the study of adsorption in HSE06 (starting from r2SCAN's structures) run on DyMo4Tc2Se8(10-1) (space group P-1) finished: HSE06 adsorption energy of H = -0.42 eV
r2SCAN run on Pd4AuB(40-1) (space group C2/m) finished: E_surf = 1.57 J m-2
r2SCAN+D4 run on Sb3AsTe6 (space group P21/m) finished: energy of exfoliation = 26.8 meV/Å^2, ionisation energy of a free-standing layer = 4.574 eV, net magnetic moment per unit area of a freestanding monolayer = 0 μB per nm², calculated ΔE (lowest direct gap − fundamental gap, free-standing 1L) = 0.19 eV, calculated E_g(monolayer) − E_g(bulk) = 0.20 eV
r2SCAN run on YHf3N4(0001) (space group P63/mmc) finished: non-dissociative H2 adsorption energy with the r2SCAN functional = -0.20 eV
r2SCAN run on Zr3Fe4Si4 (space group Immm), (114) surface finished: work function Φ = 4.04 eV
RPA, on RPBE's structures run on Ni5Ge3(001) (space group C2/c), sites: 2 finished: RPA adsorption energy of CO = -1.26 eV
HSE06 run on Mg4PtAl3Cr4S16 (space group P2/m) finished: cell volume per atom = 18.8 Å3/atom
r2SCAN run on V6CoPd (space group Pm-3) finished: crystal density = 7.51 g/cc, formation energy ΔE_cp relative to the most competing phases = 26 meV/atom, crystal binding energy relative to isolated atoms = 4.74 eV atom⁻¹, density of states at the Fermi level = 0.97 per eV per atom
r2SCAN run on Eu4Sb2O (space group I4/mmm) finished: contribution of {001} to the surface area of the equilibrium crystal shape (ECS) = 36.3 %
r2SCAN run on Cu2ZnSiSeS3 (space group Cm) finished: calculated bandgap = 1.43 eV
r2SCAN run on Pb15SnTe16(100) (space group Im-3m) finished: E_surf = 0.22 J m-2
HSE06 run on rock-salt lead telluride (space group Fm-3m) finished: ΔE_f = -0.47 eV atom⁻¹; vs experiment: formation enthalpy -70.7 kJ/mol (298 K)
r2SCAN run on LaMg3Ru (space group P21/m) finished: ΔE_f = -0.15 eV atom⁻¹
the RPA on two polymorphs (on r2SCAN's orbitals) run on NaGaO2 (sodium gallate) (space group R-3m) finished: RPA total-energy difference with respect to the other phase (positive if this one is higher) = 22 meV/atom
r2SCAN run on hexagonal MnPtGa(0001) (space group P63/mmc) finished: work function Φ = 3.76 eV
r2SCAN run on Ga2AlN3 (space group Cmc21), neutral Al vacancy defect (VAl), Al-rich finished: defect formation enthalpy ΔH_f = 9.49 eV